Calculated properties

A substitutional Al impurity at the Zn site neighboring a vacant Zn site (Al_Zn–Va_Zn) in IGZO (space group P2/m, #10) (Ga and Zn ordered in rows, charge -1, atom: Al with 5 O at 1.81 to 1.97 Å, part of the defect) was studied in DFT (r2SCAN), where its Al Bader charge q (ground state) equals 2.51 e.

Within r²SCAN with semicore states, a Zn atom (bonded to 4 O at 1.91 to 2.12 Å) in a-Ga-Zn-O (cation ratio Ga:Zn = 1:5) (defect-free, quenched sample 2) (remark: such values missed their lab check; a learned potential made the glass) is found to have a ⁶⁷Zn NMR quadrupolar coupling parameter C_Q of -24.8 MHz.

The etch step (*O)2(*S)SiF + HF(g) + H2O(g) → (*O)2SiF2 + *SH + H2O(g) (HF breaking the Si-S back bond, with H2O as the proton's relay; S in place of one of the site's O neighbours) on α-cristobalite SiO2(101) with 4.9 single silanols per nm² (1.63 nm² cell) was studied in rev-vdW-DF2//r²SCAN+rVV10 (remark: not checked against measurements), where its simultaneous adsorption energy of both reactant molecules (below zero when bound) equals -1.25 eV, its reaction energy from separated reactants to separated products equals 0.10 eV, its ΔEr for the most favorable site identified (isolated reactants → isolated products) equals 0.02 eV, its final-state energy relative to the separated reactants (products still adsorbed) equals -0.33 eV and its E_des of the gaseous product equals 0.43 eV.

Within ωB97X-D3(BJ), gaseous GeMe(OH)3⁺ (doublet, cation of: trihydroxy(methyl)germane) is found to have an interatomic distance d(Ge-C) of 2.255 Å, a centre-to-ligand Ge–O distance of 1.719 Å, a carbon–germanium–oxygen angle of 100 degrees and a θ(O–Ge–O) of 117 degrees.

Within optB88-vdW//r²SCAN+rVV10, the reaction O-H* + Ru(acac)3 → O-Ru(acac)2* + Hacac (Ru(acac)3 = tris(acetylacetonato)ruthenium) on amorphous TiO2 with 4.1 OH per nm² (1.46 nm² cell) (remark: r2SCAN+rVV10 missed its lab check on barriers; one patch of a glass that a learned potential made; the saddle covers only part of the step) is found to have an apparent barrier (transition state vs. separated reactants) of -0.47 eV.

A Zn atom (with a share of the trapped electrons; neighbours O at 2.00, 2.02 and 2.07 Å; nearest metal Ga at 2.38 Å; 3.23 Å from the defect) at interstitial H (charge -1; as a hydroxyl; nearest metals Ga at 2.3 Å, Zn at 2.4 Å, Ga at 2.7 Å, Ga at 2.8 Å and Zn at 2.9 Å) in a-Ga-Zn-O (cation ratio Ga:Zn = 1:2) was studied in HSE06 ΔSCF on r²SCAN geometries (remark: not checked against measurements; a learned potential made the glass; metals trap two of the electrons, and in HSE06 such forms are almost never as stable as charge +1; without the cell's charged background, about 0.2 eV higher per unit of positive charge), where its Zn 2p core-level binding energy shift relative to the Zn average in the defect-free film equals -0.42 eV.

ion-pair production in the gas phase (e + RhCl2(NH2) → NH2⁺ + RhCl2⁻ + e) was studied in CCSD(T)//ωB97X-D3(BJ) (remark: not checked against measurements; a large triples correction; a ground state's spin is unsure), where its Eth (thermochemical, 0 K) equals 10.06 eV.

Within HSE06-D3(BJ)//r²SCAN+rVV10, the reaction HfBr3* + F* + HBr(g) → HfBr4* + HF(g) at a top Hf atom (originally bonded to already come out onto the surface, 6.3 Å from its site, and has 6 F) on fluorinated m-HfO2(-111), F areal density 18.3 × 10¹⁴ cm⁻² (in a rebuilt form of the surface, 1.31 nm² cell) (remark: not checked against measurements; a state may be metastable; the surface has many rebuilt forms, and lower ones may exist; the surface is metastable, as it has a lower form) is found to have a ligand-uptake reaction energy of 0.33 eV.

Within ωB97M-V//ωB97X-D3(BJ), the gas-phase oxidative addition Pt(CH3)2(cod) + NH3 → PtH(CH3)2(NH2)(cod) (cod: 1,5-cyclooctadiene) (remark: this method missed its lab check on activation energies) is found to have a H(TS) − H(separated reactants) at 298 K on the singlet (S = 0) surface of 198.0 kJ mol⁻¹.

Within r²SCAN+rVV10//rev-vdW-DF2, surface decomposition of CH2CHC* to CH2CC* + H* on the Al termination of Al3Ti(110) (remark: not checked against measurements) is found to have an energy change of the surface reaction, each species adsorbed on its own of 0.50 eV.

hcp Ru(0001) with a flat, clean surface (101 Å² surface cell) was studied in LAK + Boltzmann transport (remark: the same calculation in r2SCAN missed its lab check), where its diffuse scattering fraction 1 - p (0 for specular scattering) equals 0.035, its (ρ − ρ_bulk)·d per surface of a thick film equals 0.25 μΩ cm nm, its non-specularity 1 − p of electron scattering, unrelaxed geometry (0 if specular) equals 0.035 and its slope of film resistivity versus inverse thickness per surface, thick-film limit, if surface scattering were fully diffuse equals 7.17 μΩ cm nm.

Within RPBE-D3//r²SCAN+rVV10, CF2/hexagonal La2O3(0001) (clean) (coverage 0.83 per nm², intact) (remark: not checked against measurements; at best metastable, as a reacted form is lower in r2SCAN+rVV10) is found to have an electronic adsorption energy ΔE_ads, exothermic negative of -1.36 eV.

Within DFT (r2SCAN), an O vacancy with added S near the interface of amorphous Al2O3 on amorphous InGaZnO4 (0.7 Å into the amorphous InGaZnO4 from interface 2) (remark: one site in one model; shallow levels aren't counted; includes a wider rearrangement of the stack) is found to have a thermodynamically stable charge state with EF at the valence band maximum of amorphous InGaZnO4 of 4 e and a defect charge state with the Fermi level at the conduction band edge of amorphous InGaZnO4 of 0.00 e.

Within r²SCAN+rVV10, initially bare Si0.5Ge0.5(100), with buckled dimers (p(2×2)), after adsorbing 1.6 HCl per nm² (1.23 nm² cell) (remark: from a provisional projection; one random arrangement of the alloy) is found to have a mean H-Ge ICOHP for added H bonded to 1 Ge of -6.09 eV and an average covalent bond order ICOBI between H and Ge for newly added H bonded to 1 Ge of 0.94.

Within r²SCAN + T-matrix and Boltzmann transport, a substitutional Ni impurity at the In site (Ni_In) in bixbyite indium(III) oxide (space group Ia-3, #206) (S6-symmetric In site, charge +1, no free-carrier scattering, 1e20 defects/cm³) (remark: this method missed its lab check on dopants that give free carriers; the defect's scattering is probably a little low; the change in the bonds probably reaches beyond the atoms calculated) is found to have a lattice thermal conductivity κL at room temperature including only the force-constant perturbation of the defect of 12.6 W m⁻¹ K⁻¹.

ZrO2:Ba (3.12 cat%) in the monoclinic P21/c phase with compensating V_O on 1.56% of sites (clamped to the polar phase's (001) plane at +1% biaxial strain, in its own lowest orientation, one quasi-random Zr31BaO63 cell) was studied in DFT-LDA (remark: not checked against measurements), where its shortest edge length of the pseudo-cubic unit cell equals 5.067 Å, its pseudocubic lattice parameter bpc, with apc ≤ bpc ≤ cpc equals 5.204 Å and its largest pseudocubic lattice parameter equals 5.284 Å.